First-principles data

At the BEEF-vdW on rev-vdW-DF2 geometries level, an ordered monolayer of the carboxylic acid C5H10O2 (R-COOH → RCOO* + H*, R = butyl, H* on a surface anion) on bare rutile TiO2(110) (2.61 molecules per nm², 1 per cell) (remark: not checked against measurements; sensitive to the slab's thickness) shows a per-molecule reaction energy ΔE_r (from the uncoated surface and gaseous reactant, ΔE_r < 0 favorable) of -1.58 eV.
According to DFT (r2SCAN), GaAs (F-43m) with Ti on 3.12% of the Ga sites (6.9×10²⁰ cm⁻³) (periodic array of neutral dopants, at the undoped r2SCAN lattice, site symmetry -42m, no spin-orbit coupling) (remark: not checked against measurements; another form is close in energy, and other methods may prefer it) has a Ti d-band center (minority spin, in the conduction band) relative to the valence band maximum of 1.91 eV, a bottom of the minority-spin Ti d level in the conduction band above the valence band edge of 1.40 eV, a top of the minority-spin Ti d level in the conduction band above the valence band edge of 2.83 eV, an occupation of the minority-spin Ti d state in the CB of 0.0 % and a Ti weight of the minority-spin Ti d level in the CB of 53 %.
According to HSE06 on r²SCAN geometries, a Zn atom (bonded to 4 O; 3.10 Å from the defect) at an O vacancy (charge 0; the missing O was bonded to 2 In and 2 Zn; nearest metals In at 1.3 Å, Zn at 2.1 Å, In at 2.4 Å, Zn at 3.1 Å and Zn at 3.1 Å) in amorphous indium gallium zinc oxide with an atomic ratio of In:Ga:Zn = 2:1:3 (remark: such values missed their lab check; a learned potential made the glass) has an electric quadrupole interaction constant C_Q(⁶⁷Zn) of 15.7 MHz.
According to TASK on r²SCAN geometries, diamond (Fd-3m) with In on 3.12% of the C sites (5.5×10²¹ cm⁻³) (periodic array of neutral dopants, at the undoped r2SCAN lattice, no spin-orbit coupling) (remark: not checked against measurements; its carriers are neither clearly free nor bound; the valence band edge is ill-defined) has an energy of the lowest VBM-derived level in the doped crystal relative to the undoped VBM of -1.359 eV, a Bloch spectral weight of the lowest level of the split VBM of 45 %, an energy shift upon doping of the second-lowest component of the split valence band maximum of 1.484 eV and a SW of the 2nd-lowest VBM sublevel of 44 %.
According to DFT (r2SCAN), PtAl2 (space group No. 225) (fluorite-type structure, in biaxial tension in (100), equal strains in the plane, free along its normal) (remark: past the first instability in r2SCAN) has a perpendicular strain ε_⊥ at an in-plane biaxial strain of 24% of -13.8 %, a perpendicular strain ε_⊥ at an in-plane biaxial strain of 26% of -14.3 %, a perpendicular strain ε_⊥ at an in-plane biaxial strain of 28% of -14.6 % and a perpendicular strain ε_⊥ at an in-plane biaxial strain of 30% of -15.0 %.
At the hybrid DFT (HSE06) level, Os on Mg's site in MgO (space group Fm-3m) (net spin 0 μB at charge 0 and 1 μB at charge -1) (remark: from an extrapolated curve; such values missed their lab check) shows a structural relaxation energy of the q = -1 state from the atomic positions of the q = 0 state of 1.78 eV and a Huang–Rhys S of the final charge state -1 after a vertical transition at the geometry of charge state 0 of 30.
According to r²SCAN+rVV10 with HSE06 band edges, As on Bi's site in BiSbTe3 (space group P2/m) (an ordered alloy, with the pure elements as reservoirs) (remark: an unsure finite-size correction; not checked against measurements) has a defect formation energy at mid-gap of 0.80 eV and a favored charge state for the Fermi level at the gap center of 0.00 e.
According to r²SCAN ΔSCF on r²SCAN+rVV10 geometries, a C atom (in C8H25HfN4; bonded to 3 H and N; one of 8 alike) of reacted Hf(NMe2)4 (split into C6H18HfN3 (on O) and C2H7N (with H from the slab, with no bond to the surface)) on GaN(10-10) with coadsorbed OH and H, one on each first-layer Ga and N atom, respectively (coverage 1.01 per nm²) (remark: its lab check passed, but had no case like this; other products may be lower) has a binding energy E_b of the carbon 1s level with respect to the vacuum level of the surface without adsorbates (calibrated to one measured line) of 289.93 eV.
At the DD-PBE0 on HSE06 geometries level, a substitutional scandium impurity at the silicon site (ScSi) in β-Si3N4 (charge 0, spin 1/2, about Cs symmetry, nucleus: Sc with 4 N at 1.97 to 2.06 Å, part of the defect, 2.06 Å from the atom with the most spin) shows a net spin within the atom's Voronoi cell of -0.006 electrons.
At the optB86b-vdW on r²SCAN geometries level, a substitutional lanthanum impurity at the titanium site (LaTi) in TiSi (space group No. 62) (remark: not checked against measurements) shows a solution energy of La relative to bulk La and bulk Ti of 3.05 eV.
According to DFT (r2SCAN), a Zn atom (bonded to 4 O at 1.94 to 2.04 Å) in amorphous indium gallium zinc oxide with an atomic ratio of In:Ga:Zn = 1:3:6 (defect-free, quenched sample 5) (remark: such values missed their lab check; a learned potential made the glass; the sign means little, as η is near 1) has an electric quadrupole interaction constant C_Q(⁶⁷Zn) of -17.9 MHz and a quadrupole asymmetry parameter η of 0.96.
According to r²SCAN+rVV10, the band of the antisymmetric Ru-O stretch of O bonded to three Cu and Ru (mixed with the symmetric Cu-O stretch of O bonded to three Cu; antisymmetric Cu-O stretch of O bonded to three Cu and Ru; one mode per cell) at the reacting site after the step RuO4 → RuO3* + O* on clean Cu(111) (0.9 nm² cell) (remark: the product may have lower forms) has a mean bond distance of the stretching bonds of 1.897 angstrom, a Cartesian interatomic force constant along the bond of 12.7 eV/Å² and a contrib. of named motion to band of 40 %.
At the RPBE//rev-vdW-DF2 level, the elementary step *Hf(N(CH3)2) + *H → *Hf + *HN(CH3)2 on the Hf/N termination of HfN(100) (remark: the saddle is only one stage's, and another may be higher; DFT didn't follow the whole path) shows an activation barrier with respect to the separately adsorbed reactants of 1.82 eV.
According to r²SCAN + T-matrix and Boltzmann transport, N on O's site in alpha-Ga2O3 (space group R-3c) (charge +5, N relaxed off the site, like an interstitial beside a vacancy, no free-carrier scattering, averaged over directions) (remark: this method missed its lab check on dopants that give free carriers; the defect's scattering is probably a little low) has a number density of defects degrading the 300 K lattice thermal conductivity by 10% of 1.4e+19 per cm³ and a number density of defects degrading the 300 K lattice thermal conductivity by 50% of 2.3e+20 per cm³.
According to r²SCAN+rVV10 + harmonic transition-state theory on rescaled rev-vdW-DF2 geometries and vibrations, O diffusion into the Ru(10-11) surface (the most weakly bound atom of an adsorbed layer of 15.1 O atoms/nm² (10 per cell), with the others left on the surface, from its most stable site up to 2.15 Å deep to that 2.15 to 4.3 Å deep) (remark: not checked against measurements) has a decadic logarithm of the 200 °C rate coefficient in s⁻¹ of -12.6, a decadic logarithm of the 300 °C rate coefficient in s⁻¹ of -8.1 and a decadic logarithm of the 400 °C rate coefficient in s⁻¹ of -4.9.
At the TASK on r²SCAN geometries level, F-43m InSb containing 4.5×10²⁰ cm⁻³ of Se_Sb defects (3.12% of Sb sites) (periodic array of neutral dopants, at the undoped r2SCAN+rVV10 lattice, no spin-orbit coupling) (remark: not checked against measurements) shows a carrier group velocity at the Fermi surface divided by that of the pristine host band, corrected for the array's zone folding of 0.92, a spectral weight of the unfolded band at the Fermi surface of 89 %, a site-projected band weight on Se (Fermi surface) of 3.6 % and a band weight on replaced host atom (undoped, at FS) of 1.6 %.
At the r²SCAN+rVV10 level, the reaction Br* + H* → HBr(g) (recombinative desorption) at facing atoms of two dimer rows (Si-Br and Ge-H) on otherwise H-covered Si(001)-2×1 (2.36 nm² cell) shows a net change over the step in the simulation cell's out-of-plane dipole (positive outwards, initial surface to final surface, any gas-phase product removed) of 0.11 e Å.
According to r²SCAN with HSE06 band edges, Nb on B's site in Al7BN8 (space group Cm) (an ordered alloy) (remark: such peaks were too low in GaN) has an emission peak energy for radiative hole capture in charge state +1 of 1.83 eV.
At the DFT (r2SCAN) level, a substitutional platinum impurity at the gallium site (PtGa) in zinc-blende GaP (space group No. 216) (net spin 1 μB at charge -2 and 0 μB at charge -3) shows a mass-weighted displacement ΔQ between charge states -2 and -3 of 2.30 amu^½ Å and a maximum atomic displacement between charge states -2 and -3 of 0.10 angstrom.
At the DFT (PBEsol) level, the band of the O-H stretch of hydrogen-bonded OH bonded to two Zn (the lower in wavenumber of 2 such; one mode per cell) at the reacting site after the step O-MoO2Cl* + H2O → O-MoO2(OH)* + HCl (earlier: MoO2Cl2 binds at O-H and loses Cl as HCl) on a-InGaZnO4 (6.9 OH/nm²) (1.2 nm² cell) (remark: not checked against measurements; one small patch, and a learned potential made the glass; the product may have lower forms; rough, from few k-points) shows an absolute IR intensity A per cell (E ∥ surface, both directions summed) of 1200 km/mol.
According to optB88-vdW//rev-vdW-DF2, the elementary step *SiBr3I → *SiBr2I + *Br on tetragonal-phase MoSi2(110) with mixed Mo/Si termination (remark: not checked against measurements) has a surface reaction energy ΔE, each adsorbate in its own cell of -0.66 eV.
According to HSE06 + one-dimensional multiphonon theory, a vacant oxygen site next to a vacant zirconium site (VO–VZr) in ordered Hf0.5Zr0.5O2 (space group No. 7) (on the O site with 1 Hf + 2 Zr neighbours at a mean 2.11 Å, net spin 1 μB at charge -1 and 0 μB at charge -2) (remark: one charge is never the lowest (negative U); the carrier changes its orbital on the way; the host also self-traps holes; from an extrapolated curve; near or past the s-wave limit, so it only shows fast capture; such values missed their lab check badly, and real capture can be far faster) has a direct NMP hole capture cross section, 300 K, charge state -2 of 1.7e-13 cm², a direct NMP hole capture cross section, 150 K, charge state -2 of 3.8e-13 cm², a direct NMP hole capture cross section, 450 K, charge state -2 of 9.7e-14 cm², a direct multiphonon hole capture coefficient at 300 K for the defect in charge state -2 of 1.2e-06 cm³/s and an E_a of the hole-capture cross-section σ_p(T) around 300 K (initial charge state q = -2) of -0.03 eV.
According to RPBE//rev-vdW-DF2, the reaction SiH3Cl* → SiH3* + Cl* on Si-terminated Mo3Si(110) precovered with 8.9 Cl per nm² (1.35 nm² cell) (remark: the saddle has no imaginary mode on a rigid slab; the layer rearranges into a higher form than its reference, and a lower one may exist; DFT didn't follow the whole path; it binds differently on the clean surface) has a difference in gas-referenced transition-state energy between the covered and clean surfaces (covered − clean) of 4.79 eV.
At the RPBE on r²SCAN geometries level, a substitutional manganese impurity at the nickel site (MnNi) in Ni3Si (space group No. 221) (rich limits set by the pure elements or spontaneous vacancies, ignoring other compounds) (remark: not checked against measurements) shows a dissolution energy of Mn from bulk Mn (Ni-rich) of 0.28 eV and a dissolution energy of Mn from bulk Mn (Si-rich) of -0.29 eV.